Simulation summary

hexagonal WC(10$\bar{1}$0) grown on cubic GaSb(110), lattice match 2; r²SCAN+rVV10; shortest interatomic distance across the interface 2.00 Å; interfacial dipole 1.52 eV
cubic LaPt$_2$(110) grown on orthorhombic AlGaN$_2$(100) [wurtzite (11-20)]; r²SCAN+rVV10 (remark: this method failed a lab check: work of separation); work per unit area to separate the interface into two free surfaces 2.17 J/m²